Computed values

formula & space group & case & experimental value & method & result \\
\hline
Bi4Se5S & #11 & - & - & r²SCAN+rVV10 & formation energy per atom -0.43 eV per atom \\
ZnIn2SnN4 & Pmn21 & (230) surface & - & r²SCAN+rVV10 & γ_surf 1.68 J/m² \\
Nb2Ru4CdSn & #141 & - & - & r²SCAN+rVV10 & formation energy per atom -0.30 eV per atom \\
Cd4ZnTe5 & #160 & - & - & strained cells' stresses (r²SCAN+rVV10) & longitudinal modulus used as AMSET input 63 GPa \\
CdTeO3 & #61 & (010) surface plane & - & r²SCAN+rVV10 & γ_surf 0.62 J/m² \\
Cd5Te4S & R3m & carriers: both & - & HSE06 & minimum same-k energy spacing between the topmost valence band and the next near the valence band maximum in HSE06 0.15 eV; HSE06 mean effective mass m* of the heavier charge carrier 0.36 m_e \\
Hf2Ru4SnGe & #166 & - & - & r²SCAN & formation energy per atom -0.69 eV per atom \\
3R-MoS2 & R3m & gap: own, wavelength: 365, period: 100, width: 30, height: 150 & - & r²SCAN with the gap of VASP's vdW-DF-cx, with independent particles & index of refraction of the film at 365 nm 3.10; Im(ñ) of the film at 365 nm 2.06 \\
L12 Zr3In & - & - & - & r²SCAN+rVV10 & formation energy per atom -0.31 eV per atom \\
InAlTe2I2 & Pc & - & - & r²SCAN+rVV10 & computed energy gap 1.67 eV \\
NaNbO3 & #163 & - & NaNbO3 (perovskite, Pbcm): band gap = 3.3 eV & r²SCANh & computed energy gap 5.07 eV \\
RaTiO3 & #160 & - & - & a fit to the RPA's screening (on r²SCAN's bands) & screening parameter 1.45 Å⁻¹ \\